Task: estimate the r2SCAN meta-GGA result for CrNiRuAl (F-43m).
Answer: unscreened plasma energy of free electrons 2.10 eV, lowest plasmon 17.74 eV, sunlight absorbed by an opaque piece 44 %, daylight through a 10 nm film 19 % and mean interband ε2 from 800 to 2500 nm 35

Task: estimate the r2SCAN meta-GGA result for TaFe2Ir (P4/mmm).
Answer: unscreened plasma energy of free electrons 5.20 eV, least unscreened plasma energy over polarisations 5.12 eV, lowest plasmon 15.75 eV, sunlight absorbed by an opaque piece 39 %, daylight through a 10 nm film 16 % and width of hyperbolic range 0.00 eV

Q: What does r2SCAN meta-GGA give for LaCu2GaSi (P4/nmm)?
A: The unscreened plasma energy of free electrons is 5.15 eV, the least unscreened plasma energy over polarisations is 4.64 eV, the lowest plasmon is 14.22 eV, the plasmonic quality −ε1/ε2 at 633 nm is 0.07, the sunlight absorbed by an opaque piece is 42 % and the daylight through a 10 nm film is 32 %.

Q: What does r²SCAN+rVV10 give for BiGe4Te5 (Immm)?
A: The unscreened plasma energy of free electrons is 4.26 eV, the least unscreened plasma energy over polarisations is 3.93 eV, the lowest plasmon is 5.92 eV, the plasmonic quality −ε1/ε2 at 633 nm is 0.89, the sunlight absorbed by an opaque piece is 23 % and the daylight through a 10 nm film is 9 %.

Q: What does r2SCAN meta-GGA give for NiSn2 (Cmce)?
A: The unscreened plasma energy of free electrons is 5.03 eV, the least unscreened plasma energy over polarisations is 3.94 eV, the lowest plasmon is 14.45 eV, the sunlight absorbed by an opaque piece is 38 %, the daylight through a 10 nm film is 14 % and the width of hyperbolic range is 0.00 eV.

Q: What does r2SCAN meta-GGA give for VFeCoZn (F-43m)?
A: The unscreened plasma energy of free electrons is 2.89 eV, the lowest plasmon is 15.94 eV, the sunlight absorbed by an opaque piece is 40 %, the daylight through a 10 nm film is 13 % and the mean interband ε2 from 800 to 2500 nm is 40.

Q: What does r²SCAN+rVV10 give for Y2GaBi (Cmcm)?
A: The unscreened plasma energy of free electrons is 2.28 eV, the least unscreened plasma energy over polarisations is 1.37 eV, the lowest plasmon is 14.11 eV, the sunlight absorbed by an opaque piece is 55 %, the daylight through a 10 nm film is 30 % and the width of hyperbolic range is 0.00 eV.

Task: estimate the r2SCAN meta-GGA result for Mg3PtAu2Ga3 (P-62m).
Answer: unscreened plasma energy of free electrons 5.51 eV, least unscreened plasma energy over polarisations 5.45 eV, lowest plasmon 12.80 eV, plasmonic quality −ε1/ε2 at 633 nm 1.1, sunlight absorbed by an opaque piece 28 % and daylight through a 10 nm film 28 %

Task: estimate the r2SCAN meta-GGA result for Ca2Ni4AlP3 (P-4m2).
Answer: unscreened plasma energy of free electrons 4.45 eV, least unscreened plasma energy over polarisations 4.24 eV, lowest plasmon 17.32 eV, plasmonic quality −ε1/ε2 at 633 nm 0.20, sunlight absorbed by an opaque piece 44 % and daylight through a 10 nm film 42 %

Q: What does r2SCAN meta-GGA give for MgIr4Si6 (I-42m)?
A: The unscreened plasma energy of free electrons is 3.22 eV, the least unscreened plasma energy over polarisations is 1.69 eV, the lowest plasmon is 21.25 eV, the sunlight absorbed by an opaque piece is 59 %, the daylight through a 10 nm film is 44 % and the width of hyperbolic range is 0.00 eV.

Q: What does r2SCAN meta-GGA give for BaIn2Ge (Cmcm)?
A: The unscreened plasma energy of free electrons is 3.08 eV, the least unscreened plasma energy over polarisations is 1.48 eV, the lowest plasmon is 10.79 eV, the sunlight absorbed by an opaque piece is 44 %, the daylight through a 10 nm film is 20 % and the width of hyperbolic range is 0.00 eV.

Q: What does r2SCAN meta-GGA give for YNi2GaSi (P4/nmm)?
A: The unscreened plasma energy of free electrons is 4.86 eV, the least unscreened plasma energy over polarisations is 3.86 eV, the lowest plasmon is 16.50 eV, the plasmonic quality −ε1/ε2 at 633 nm is 0.27, the sunlight absorbed by an opaque piece is 38 % and the daylight through a 10 nm film is 35 %.